Compound; Space group; System; Method; Result
HfPdAgAl; F-43m; at 20 GPa; r2SCAN+SOC; "electronic DOS in a window of about ±0.2 eV centered on the Fermi energy 0.340 states/eV per atom; mean Fermi velocity ⟨vF⟩ 5.496 10⁵ m/s"
HfCu3S4; P-43m; -; PBEsol; "electronic DOS in a window of about ±0.2 eV centered on the Fermi energy 0.975 states/eV per atom; isotropic shear modulus μ (Hill approximation) 19.14 GPa; E_Hill 49.02 GPa; elastic constant C11 85.44 GPa; elastic constant C12 13.13 GPa; elastic constant C44 12.14 GPa"
intermetallic Al₂LaZn₃; P6/mmm, no. 191; -; PBEsol; "electronic DOS in a window of about ±0.2 eV centered on the Fermi energy 0.501 states/eV per atom; isotropic shear modulus μ (Hill approximation) 47.35 GPa; E_Hill 117.9 GPa; elastic constant C11 127.6 GPa; elastic constant C12 45.71 GPa; elastic constant C13 46.92 GPa"
intermetallic Y₃Zn₂Ga; P4/mmm, no. 123; -; r2SCAN+D3(BJ)-ATM; electronic DOS in a window of about ±0.2 eV centered on the Fermi energy 0.750 states/eV per atom
intermetallic Sr₂IrCd; Cm, no. 8; biaxial ε∥ = +2.25%, (001) plane; vdW-DF3-opt2; "electronic DOS in a window of about ±0.2 eV centered on the Fermi energy 0.698 states/eV per atom; mean Fermi velocity ⟨vF⟩ 3.744 10⁵ m/s; strain energy 10.02 meV atom⁻¹; avg. in-plane stress (+ = tension) 1.984 GPa"
CdZnOS; P4/nmm, no. 129; -; PBEsol+SOC; electronic DOS in a window of about ±0.2 eV centered on the Fermi energy 0.219 states/eV per atom
intermetallic Mg₂CuIn; Cmmm, no. 65; -; vdW-DF3-opt1; "electronic DOS in a window of about ±0.2 eV centered on the Fermi energy 0.290 states/eV per atom; mean Fermi velocity ⟨vF⟩ 10.17 10⁵ m/s"
intermetallic Ni₄AuSn₃; P4/mmm, no. 123; -; rev-vdW-DF2; electronic DOS in a window of about ±0.2 eV centered on the Fermi energy 0.439 states/eV per atom
NbTiMoS6; P3m1; -; PBEsol; electronic DOS in a window of about ±0.2 eV centered on the Fermi energy 0.447 states/eV per atom
IrRu3; Pmmm; -; OFR2; "electronic DOS in a window of about ±0.2 eV centered on the Fermi energy 0.952 states/eV per atom; mean Fermi velocity ⟨vF⟩ 5.708 10⁵ m/s"
palladium tin antimonide (PdSnSb₂); Cmmm, no. 65; -; HISS; "electronic DOS in a window of about ±0.2 eV centered on the Fermi energy 0.370 states/eV per atom; mean Fermi velocity ⟨vF⟩ 8.573 10⁵ m/s; isotropic shear modulus μ (Hill approximation) 19.19 GPa; E_Hill 52.95 GPa; Poisson's ratio (Voigt–Reuss–Hill average) 0.379; longitudinal acoustic velocity (polycrystalline average) 3.503 km/s"
hafnium nickel silicide (HfNi₂Si₂); I4/mmm, no. 139; -; r2SCAN-L; electronic DOS in a window of about ±0.2 eV centered on the Fermi energy 0.526 states/eV per atom